We ran DFT (PBE) on HfOS in P213, no. 198 and found that its density is 8.06 g/cm³, its energy above competing phases is 6 meV/atom and its cohesive energy is 6.71 eV/atom.